DFT results

EuCu2Sn2 in C2/m, (40-1) surface, ending in Cu over EuSn2 by DFT (r2SCAN) -> workfunction 3.93 eV
GdCoSi₃ (001) in I4mm, #107, Gd termination above Si by DFT (r2SCAN) -> workfunction 2.83 eV
Sc3MgO in Pm-3m, (100) surface, ending in Sc2O over ScMg by DFT (r2SCAN) -> workfunction 3.16 eV
LaRu₂RhB₂ (110) in Cmmm, #65, LaRu termination above B by DFT (r2SCAN) -> workfunction 3.69 eV
MgVRhIr (001) in P4mm, #99, a half layer of Mg termination above Rh by DFT (r2SCAN) -> workfunction 3.23 eV
Co₅PtS₈ (111) in F4̄3m, #216, Co termination above Co and 3 S by DFT (r2SCAN) -> workfunction 4.18 eV
SrNiGe₂ (110) in Cmcm, #63, Sr termination above Ge by DFT (r2SCAN) -> workfunction 2.72 eV
Zr2NiAl3 in R-3m, (01-12) surface, ending in half a plane of Zr over 2 Al by DFT (r2SCAN) -> workfunction 3.67 eV
Zr₂InC MAX phase (101̄0), In (out of Zr₂In) termination above 2 Zr (out of Zr₂In) and 2 C by DFT (r2SCAN) -> workfunction 3.71 eV
HoPtAl (101) in Pnma, #62, HoPt termination above Ho by DFT (r2SCAN) -> workfunction 3.19 eV
L12 Pd₃Sn (110), 2 Pd termination above PdSn by DFT (r2SCAN) -> workfunction 4.26 eV
FeNi₇ (110) in Fm3̄m, #225, FeNi₃ termination above 4 Ni by DFT (r2SCAN) -> workfunction 4.15 eV
Mg₇In (114) in I4/mmm, #139, Mg₇In termination above Mg₇In by DFT (r2SCAN) -> workfunction 3.86 eV
Nb₃S₄ (101̄0) in P6₃/m, #176, S termination above S and S by DFT (r2SCAN) -> workfunction 5.03 eV
Co₃GaGe₂ (101̄0) in P6/mmm, #191, a half layer of CoGa termination above Ge by DFT (r2SCAN) -> workfunction 4.52 eV
Nb2FeB2 in P4/mbm, (110) surface, ending in B over Nb2B2 by DFT (r2SCAN) -> workfunction 4.88 eV